1. B35 FeGe: vdW-DF-cx (remark: in its own antiferromagnetic order) net moment 0.00 μB/atom; vs lab value: FeGe (B20, P213): saturation moment per atom = 0.5 μB (bulk, field-saturated helimagnet)
2. L21 Pd2HfGa: HSE06+D3 net moment 0.00 μB/atom
3. B1 Fe1 O4 Pb1 (Pnma): r²SCAN+D3 (remark: in its own antiferromagnetic order) net moment 0.00 μB/atom
4. Cr (Im-3m): AM05 net moment 0.00 μB/atom